First-principles data

HSE06 on r2SCAN geometries predicts that the W PKA in WSe₂ (2H polytype, bonded to 6 Se, 150-atom cell at 0 K, r2SCAN+rVV10 lattice, recoil about 3° off [-1010] and 38° from a bonded neighbour, impact parameter 1.6 Å to the W atom 2.9 Å ahead, single trajectory at 42.8 eV recoil energy) (remark: not checked against measurements) has an energy stored in the relaxed damage of 9.88 eV.
HSE06 on r2SCAN geometries predicts that a recoiling Sb atom in Sb2Te3 (tetradymite structure, bonded to 6 Te, 140-atom cell at 0 K, at r2SCAN+rVV10's lattice, kicked along [-1 0.13 0.87 0.07], 18° from pointing at a bonded neighbour, on a line that passes 0.9 Å from the Te atom 2.8 Å ahead, one trajectory after a recoil of 32.6 eV) (remark: not checked against measurements) has an energy stored in the relaxed damage of 2.93 eV.
r2SCAN molecular dynamics predicts that a recoiling P atom in GaP [F-43m] (bonded to 4 Ga, 144-atom cell at 0 K, kicked about 3° off [111], 68° from pointing at a bonded neighbour, on a line that passes 2.0 Å from the Ga atom 4.0 Å ahead) (remark: not checked against measurements) has an energy stored in the relaxed damage (after a recoil of 11.9 eV) of 3.68 eV, an energy stored in the relaxed damage (after a recoil of 13.1 eV) of 3.68 eV and an energy stored in the relaxed damage (after a recoil of 14.3 eV) of 7.45 eV.
r2SCAN molecular dynamics gives the Ga PKA in InGaAs₂ (CuAu-type ordered zincblende, As_4 first-neighbour shell, 144 atoms, T = 0 K, direction [0.32 -1 -0.62] at 23° to the closest bond, passing 1.0 Å from the As atom 2.3 Å ahead) (remark: not checked against measurements) an energy stored in the relaxed damage (after a recoil of 24.8 eV) of 5.78 eV.